r2SCAN+rVV10 gives a freestanding (100)-oriented tetragonal HfO₂ (P42/nmc) thin film with a thickness of 8 cation layers (Miller indices refer to a 3.6 × 3.6 × 5.2 Å cell, 1 O per 37 Å² cell on each surface replaced by 2 F each) (remark: not checked against measurements; it may have no barrier to the lower form; only metastable) a surface stress along the cell's 5.16 Å edge (positive if tensile) of 0.81 N/m, a surface stress perpendicular to the cell's 5.16 Å edge (positive if tensile) of 1.99 N/m and a magnitude of the shear surface stress along the cell's 5.16 Å edge of 0.96 N/m. LC-ωPBE-D3(BJ)/SMD//B3LYP-D4 predicts that water-induced Ge–O bond scission in the SiGe-oxide model cluster Ge(OH)₃-OSiH₃ in aqueous media (3 additional explicit water molecules, pure water, associative mechanism) (remark: this method missed its lab check) has a Gibbs energy barrier at 25 °C (largest rise from the reactants or any minimum reached first) of 54.0 kJ/mol and a log10 of the Eyring rate per bond in s⁻¹ (25 °C, in pure water) of 3.3. rev-vdW-DF2 predicts that the Langmuir–Hinshelwood step Ti(CH₃)F₃* + H* → TiF₃* + CH₄* on the Al-terminated (110) face of γ-TiAl (remark: a much lower path may exist) has a Ti-C distance in the transition state (breaking bond) of 2.24 Å, a C-H distance in the transition state (forming bond) of 1.54 Å, a magnitude of the transition state's imaginary frequency (rigid slab) of 862 cm-1, a net Bader charge on the adsorbate in the transition state of -1.78 e and a zero-point correction to the forward barrier of -0.03 eV. unimolecular rate theory on r2SCAN-D4//PBE0-D3(BJ) predicts that gaseous CH3CH(CH3)NHCCH (10 Pa partial pressure, N₂ buffer gas at 100 Pa) (remark: the same calculation in ωB97M-V missed its lab check on main-group rates; faster routes may be missing) has a log10 of an upper bound on the total one-step unimolecular decomposition rate in s⁻¹ (100 °C) of -12.8, a log10 of an upper bound on the total one-step unimolecular decomposition rate in s⁻¹ (200 °C) of -5.9, a log10 of an upper bound on the total one-step unimolecular decomposition rate in s⁻¹ (300 °C) of -1.6, a log10 of an upper bound on the total one-step unimolecular decomposition rate in s⁻¹ (400 °C) of 1.2 and a temperature at which an upper bound on the total one-step unimolecular decomposition rate reaches 0.01 s⁻¹ of 290 °C. r2SCAN gives a Si dangling bond (backed by three N) with P in place of the Si near the interface of Si3N4 on the polar faces of GaN (N-face (0001̄) GaN/a-Si₃N₄ interface 2, 1.0 Å into the Si₃N₄) (remark: one site in one model; a metastable level in HSE06; the glass itself may hold the carrier; the same calculation in HSE06 missed its lab check) a transition level above valence band of GaN (+1/0) of 0.89 eV. B2GP-PLYP-D3(BJ)//ωB97X-D3(BJ) predicts that the gas-phase ion-pair formation e⁻ + HfF4(SMe2) → HfF3(SMe2)⁺ + F⁻ + e⁻ (remark: not checked against measurements) has a thermochemical threshold energy at 0 K of 9.29 eV. ωB97M-V/SMD//B3LYP-D4 predicts that the aqueous cleavage of the Si-H bond of Si(OSiH3)3-H (a cluster model of silicon's native oxide) by water (helped by H3PO4) (3 additional explicit H₂O, etchant at 1 mol L⁻¹, alternative pathway (associative) rather than the lowest found) (remark: this method missed its lab check) has a Gibbs energy barrier at 25 °C (largest rise from the reactants or any minimum reached first) of 118.3 kJ/mol. HSE06 predicts that o-ZrO₂ (Pca2₁, polar) (stress-free, single domain, axis 1 the long one and 3 along the polarization as counted from fluorite) (remark: not checked against measurements) has an elastic constant C44 of 90 GPa, an elastic constant C55 of 84 GPa and an elastic constant C66 of 123 GPa. ωB97M-V//ωB97X-D3(BJ) gives the gas-phase reaction Ti(N(CH3)2)4 + cyclo[CH2SiH2CH2SiH2] → Ti(CH2SiH2CH2SiH2N(CH3)2)(N(CH3)2)3 (second reactant: a molecular model of a carbosilane ring of two Si; surface modeled: a low-k organosilicate) (remark: another of the model's groups binds in the highest saddle, which may lie too low) a Eckart tunneling factor at the highest transition state (100 °C) of 1, a Eckart tunneling factor at the highest transition state (200 °C) of 1, a Eckart tunneling factor at the highest transition state (300 °C) of 1 and a Eckart tunneling factor at the highest transition state (400 °C) of 1. PBEsol ΔSCF on r2SCAN geometries gives a pair made of N replacing O and Zr replacing In in bixbyite In₂O₃ [Ia3̄] (charge 0, on the In site with 6 O at 2.13 to 2.23 Å, atom: Zr with 1 N at 2.07 Å and 5 O at 2.09 to 2.24 Å, part of the defect) (remark: such values missed their lab check, which had only other elements) a core-level Zr 3d binding-energy shift (relative to Zr on In's site at charge +1) of -0.84 eV. ωB97M-V/C-PCM//B3LYP-D4 predicts that the aq. reaction forming Ti(OH)₃(OOH) plus Ti(OH)₄ from H₂O₂ plus Ti(OH)₃(OTi(OH)₃) (un-ionized molecules at 1 M in pure water, without explicit solvation) (remark: checked against only a few measurements) has a Gibbs energy of reaction at 25 °C of 8.1 kJ/mol. HSE06 on r2SCAN geometries predicts that an O atom (bonded to 2 Ga and 1 Zn; 3.01 Å from the defect) at an O vacancy holding one H (charge +1; as H on metal; the missing O was bonded to 2 Ga and 1 Zn; nearest metals Ga at 1.7 Å, Ga at 1.9 Å, Zn at 2.3 Å, Ga at 3.6 Å and In at 3.8 Å) in low-density a-InGaZnO₄ model with ρ = 4.75 g·cm⁻³ (remark: such values missed their lab check; a learned potential made the glass) has a quadrupole coupling C_Q of ¹⁷O of 4.60 MHz. transition-state theory on r2SCAN+rVV10 gives H2 adsorbed on amorphous TiO₂ with 4.1 OH per nm², carrying the product of O-H* + MoO₂Cl₂ → O-MoO₂Cl* + HCl (1.46 nm² slab cell, gas phase at 10 Pa) (remark: not checked against measurements; one patch of a glass that a learned potential made; the precursor's own reaction is doubtful) a log10 of the equilibrium fractional coverage by the intact molecule, ignoring reactions (250 °C) of -7.2. r2SCAN gives an O atom (bonded to 1 In and 3 Zn; 3.82 Å from the defect) at interstitial H (charge +1; as a hydroxyl; nearest metals Zn at 2.2 Å, Zn at 2.4 Å, Zn at 2.5 Å, In at 2.6 Å and In at 2.7 Å) in a-InZnO (In:Zn = 1:1) (remark: not checked against measurements; a learned potential made the glass; includes a lasting rearrangement of the glass; without the cell's charged background, about 0.2 eV higher per unit of positive charge; with the core hole its sign may differ) an initial-state O 1s binding-energy shift (relative to its element's mean in the defect-free film) of 0.34 eV and an initial-state O 1s binding-energy shift (relative to the same atom without the defect) of 0.12 eV. ωB97X-D3(BJ) predicts that gaseous Mo(CO)5(PMe3)⁻ (doublet, anion of: pentacarbonyl(trimethylphosphine)molybdenum) (remark: more diffuse functions might bind the anion more; the ion is at best metastable) has a Hirshfeld charge on the Mo atom of 0.15 e, a least positive Hirshfeld charge on one carbonyl ligand of -0.26 e, a most positive Hirshfeld charge on one carbonyl ligand of -0.19 e, a Hirshfeld charge on the trimethylphosphine ligand of 0.08 e, a Hirshfeld spin population on the Mo atom of -0.04 and a lowest Hirshfeld spin population on one carbonyl ligand of -0.01. scalar-relativistic MP2 predicts that an isolated pair of neutral F and Sb atoms (lowest electronic state found, head-on collision, by centre-of-mass energy) (remark: not checked against measurements) has a distance of closest approach (at 1000 eV) of 0.4858 Å and a distance of closest approach (at 3000 eV) of 0.3173 Å. ωB97X-D3(BJ) predicts that gaseous Nb(OMe)3⁻ (doublet, anion of: trimethoxoniobium) has a zero-point energy of 3.339 eV. harmonic transition-state theory on RPBE//rev-vdW-DF2 gives the reaction Ni(EtCp)* → Ni* + (EtCp)* on Al/Ni-terminated NiAl(110) a log10 of the forward rate constant in s⁻¹ (200 °C) of -8.8, a log10 of the forward rate constant in s⁻¹ (300 °C) of -5.0, a log10 of the forward rate constant in s⁻¹ (400 °C) of -2.3 and a log10 of the backward rate constant in s⁻¹ (300 °C, per site at unit coverages) of 10.6. HSE06 predicts that C on N's site next to P on Si's site in β-Si3N4 [P63/m] (charge +1, spin 1/2, on the N site with 3 Si at a mean 1.73 Å, about Cs symmetry, nucleus: Si with 3 N at 1.72 to 1.73 Å and 1 C at 1.84 Å, 1.84 Å from the atom with the most spin, mean of 2 alike) has a net spin on the atom (in its Voronoi cell) of 0.009 electrons, a net s spin on the atom (in its PAW sphere) of -0.004 electrons, a net p spin on the atom (in its PAW sphere) of -0.006 electrons and a net d spin on the atom (in its PAW sphere) of 0.007 electrons. PBE0-D3(BJ)//ωB97X-D3(BJ) gives the gas-phase dissociation CNMe → NMe + C (parent molecule: methyl isocyanide) (remark: not checked against measurements) a bond dissociation energy at 0 K of 8.64 eV. transition-state theory on rev-vdW-DF2//r2SCAN+rVV10 predicts that the reaction O-SiH3* + H2O2 → O-SiH2(OOH)* + H2 (co-reactant's ligand exchange; following O-H* + SiH3(NiPr2) → O-SiH3* + HNiPr2; the grafted Si is bonded to one O of the surface) on α-cristobalite SiO₂(101) terminated by 4.9 non-geminal single silanol groups per nm² (slab model with a 1.63 nm² lateral cell) (remark: r2SCAN+rVV10 missed its lab check on barriers; a lower path may exist) has a log10 of the rate constant of crossing the barrier in s⁻¹ (from the adsorbed state, 300 °C) of 1.5 and a log10 of the rate constant of crossing the barrier in s⁻¹ (from the adsorbed state, 400 °C) of 2.9. r2SCAN gives an O₂Si≡Si• centre near the SiO₂/Si(110) interface (1.4 Å into the amorphous SiO2 from interface 1, total charge 0, reaction: Si• + H2O → Si-OH + H) (remark: one path at one site in one model; the released atom ends up bonded, not free; an end point may not be fully relaxed; more than one step, with one saddle converged; the path dips below its start; only H's modes are counted; not checked against measurements) a zero-point correction to the forward barrier (with hydrogen) of -0.232 eV, a zero-point correction to the forward barrier (with deuterium) of -0.164 eV, a zero-point correction to the reverse barrier (with hydrogen) of -0.045 eV, a zero-point correction to the reverse barrier (with deuterium) of -0.032 eV, a zero-point correction to the reaction energy (with hydrogen) of -0.188 eV and a zero-point correction to the reaction energy (with deuterium) of -0.133 eV. a mean-field microkinetic model on rev-vdW-DF2 (worse than guessing on published processes) gives AB-type thermal ALD of Rh on the Rh(111) substrate with Rh(acac)(cod) (A) and (CH₃)₃CNH₂ (B) (doses: 10 Pa for 2 s then 100 Pa for 10 s, with 5 s purges, acac: acetylacetonate, cod: 1,5-cyclooctadiene) (remark: this model missed its lab check; the model has no sink for the precursor's carbon, so any that stays limits growth; no growth of Rh, with solid C favoured; that may be false, as this functional puts deposition too far uphill) a net Rh growth per cycle (100 °C) of 0.00 atoms/nm², a net Rh growth per cycle (200 °C) of 0.00 atoms/nm², a net Rh growth per cycle (300 °C) of 0.00 atoms/nm² and a net Rh growth per cycle (400 °C) of 0.00 atoms/nm². HSE06 predicts that O-deficient site (V_O) with added H close to the a-Al₂O₃/a-InGaZnO₄ interface (d_int = 5.1 Å (in a-Al₂O₃, from interface #1)) (remark: one site in one model) has a net spin moment (charge state +1) of 0.00 μB, a length of the H atom's shortest bond, to Al (charge state +1) of 1.672 Å and an intrinsic atomic orbital (IAO) charge of the H atom (charge state +1) of -0.25 e. r2SCAN molecular dynamics predicts that the recoil ejection of Si from the surface of clean Si(100) (p(2×2), buckled dimers) (kick 50° from the outward normal at a random open azimuth to the Si atom, which has 3 Si-Si bonds to the surface and is outermost, 1.18 nm² cell at 0 K, one trajectory after a recoil of 14.27 eV) has a greatest force pulling the Si back of 2.32 eV/Å, a rise of the Si at the greatest force of 1.37 Å, an angle of its flight from the normal (as the Si comes clear) of 80 degrees, a kinetic energy of its lateral motion (as the Si comes clear) of 6.67 eV, a kinetic energy of the slab (as the Si comes clear) of 0.56 eV and a largest displacement in the slab (as the Si comes clear) of 0.82 Å. r2SCAN+rVV10 predicts that one Nb atom on a free-standing GaS monolayer missing one S atom from its upper face (at its energetically most favourable site) (remark: the atom pulls one of the sheet's from its place) has a height above the sheet's mid-plane of 0.11 Å, a Bader charge of Nb of 0.75 e, a Hirshfeld moment of Nb of 0.61 μB, a net spin moment of 1 μB, a shortest Nb-Ga distance of 2.50 Å and a shortest Nb-S distance of 2.68 Å. r2SCAN gives wz-GaN:Mg,W with 37.5% Mg and 12.5% W as percentages of all cation sites (zero stress, one Ga₂₄Mg₁₈W₆N₄₈ special quasirandom structure (SQS), single-domain) (remark: not checked against measurements; the gap is narrow, which makes responses unsure) a piezoelectric constant e33 of 1.41 C/m², a piezoelectric constant e31 of -0.29 C/m², a piezoelectric constant e15 of -0.21 C/m² and a piezoelectric constant e31,f of a clamped film of -0.92 C/m². r2SCAN ΔSCF on r2SCAN+rVV10 geometries gives a surface Ir atom (bonded to 9 Ir, and to N of the adsorbate; 0.1 Å above the adsorbate-free surface's top heavy atom; one of 2 alike) beside intact adsorbed Sn(NMe2)4 on bare Ir(111) slab (coverage 0.98 × 10¹⁴ cm⁻²) (remark: its lab check passed, but had no case like this; partly dissociated, with a bond stretched by over 18%; at best metastable, as a reacted form is lower) a core-level Ir 4f7/2 binding energy (from the Fermi level, calibrated to one measured line) of 60.69 eV, a core-level Ir 4f7/2 binding-energy shift (relative to the substrate's own line) of -0.12 eV, an initial-state part of the Ir 4f7/2 shift (relative to the substrate's own line) of -0.22 eV and a final-state (screening) part of the Ir 4f7/2 shift (relative to the substrate's own line) of 0.10 eV. PBEsol gives a single Cu adatom at a B-type step on Cu(111) with Ta in every other edge site (remark: the same calculation in r2SCAN+rVV10 missed its lab check on metal adatoms; the adatom is metastable, as it's lower once it enters or rearranges the surface; the added element's arrangement is assumed) an adsorption energy at the step's foot, from the free atom (negative if bound) of -3.997 eV. rev-vdW-DF2//r2SCAN+rVV10 predicts that MoOF4 adsorbed on a full inhibitor layer of aniline (bound by aniline → C6H6N* + ½ H2; 2.6 per nm²), less one molecule per cell, on Mo(110) (clean surface) (1.54 nm² of surface per supercell) (remark: not checked against measurements) has a molecular adsorption energy (negative if bound) of -4.25 eV. scalar-relativistic r2SCAN predicts that the W–Pb pair (neutral atoms, isolated) (for the lowest state found, signed by the polarity of the lead end) has a dipole moment (1.6 Å apart) of 0.06 D, a dipole moment (1.8 Å apart) of -1.29 D, a dipole moment (2 Å apart) of -1.55 D, a dipole moment (2.2 Å apart) of -1.69 D, a dipole moment (2.4 Å apart) of -1.43 D and a dipole moment (2.6 Å apart) of -1.37 D. r2SCAN on HSE06 geometries gives a pair made of an O antisite on the N site and a Si monovacancy in sinoite (Si₂N₂O) (charge 0, spin 1/2, about C1 symmetry, nucleus: O with 2 Si at 1.62 to 1.64 Å, 3.56 Å from the atom with the most spin) a quadrupole coupling eQVzz/h of ¹⁷O of -5.51 MHz and a net spin on the atom (in its Voronoi cell) of 0.018 electrons.